Simulation summary

The band of the symmetric Mo-Cl stretch of Cl bonded to Mo (one mode per cell) at the reacting site before the step O-MoCl4* + H2S → O-MoCl3(SH)* + HCl (earlier: MoCl5 binds at O-H and loses Cl as HCl) on Q³ α-cristobalite SiO₂(101) surface (4.9 SiOH nm⁻²) (1.6 nm² surface cell) was studied in r²SCAN+rVV10 (remark: not checked against measurements), where its surface-normal component of the infrared intensity per cell equals 14 km/mol.